Calculated properties

r2SCAN meta-GGA run on NiAs-type TiAs (space group P63/mmc), applied [11-20]–[1-100] shear of +3% finished: electrical resistivity at 300 K = 34.5 μΩ·cm
DFT (PBEsol) run on Sr2RuAgSi2 (space group P-4m2) finished: electrical resistivity at 300 K = 34.0 μΩ·cm
r2SCAN meta-GGA run on La2AsTe (space group R3m) finished: electrical resistivity at 300 K = 68.8 μΩ·cm
DFT (PBEsol) run on TaS (space group Cm) (remark: doubtful) finished: electrical resistivity at 300 K = 47.7 μΩ·cm
DFT (PBEsol) run on CuNiPtHf (space group Pmmm) finished: electrical resistivity at 300 K = 29.6 μΩ·cm
DFT (PBEsol) run on AuIrSr4 (space group P4/mmm) (remark: doubtful) finished: electrical resistivity at 300 K = 30.1 μΩ·cm
DFT (PBEsol) run on Ga2NP (space group R3m), under uniaxial strain of -2% in the [1-100] direction (remark: doubtful) finished: electrical resistivity at 300 K = 39.5 μΩ·cm
r2SCAN meta-GGA run on Rh2BaAsP (space group I4mm) finished: electrical resistivity at 300 K = 40.6 μΩ·cm
r2SCAN meta-GGA run on ZnNb4SiC2 (space group P-6m2) finished: electrical resistivity at 300 K = 86.7 μΩ·cm
DFT (PBEsol) run on WMoNb (space group Imma) (remark: doubtful) finished: electrical resistivity at 300 K = 108.8 μΩ·cm
DFT (PBEsol) run on ZrHf3 (space group Pm-3m) finished: electrical resistivity at 300 K = 31.0 μΩ·cm
DFT (PBEsol) run on IrTaZr2 (space group P42/mmc), cell parameters taken from Ti2TaIr finished: electrical resistivity at 300 K = 28.0 μΩ·cm